We ran r²SCAN+rVV10 on wurtzite ZnO with Ca on 8.33% of the cation sites ((0001) film at -2% biaxial strain, one quasi-random Zn44Ca4O48 cell, lowest unconstrained path found for polarization reversal in 48 formula units) and found that its average volume per cation in the transition-state structure is 24.29 Å^3, its axial ratio c/a at the transition state is 1.703 and its calculated band gap (at the transition state) is 1.4 eV.
When Mg/Ge co-substituted AlN in the layered hexagonal phase, kept flat, with cation-site fractions of 12.5% and 12.5%, respectively (fully relaxed Al36Mg6Ge6N48 supercell, one special quasi-random structure) is calculated with r²SCAN+rVV10, the cell volume normalized per cation site is 20.06 Å^3 and the unit-cell c/a ratio is 1.266.